Task: estimate the LDA result for a neutral Ti antisite on the Hf site (Ti_Hf) (site 2 of 2) in TiZrHf2O8 (Cm, monoclinic) (36-site supercell).
Answer: computed largest energy gap near the Fermi level 2.668 eV and computed electronic gap between occupied and empty levels 2.668 eV

Task: estimate the PBEsol result for the (001) surface of rock-salt PbTe (Fm-3m) (6.6 Å film).
Answer: EA 3.16 eV
Measurements on PbTe (Fm-3m) find an electron affinity of 4.7 eV.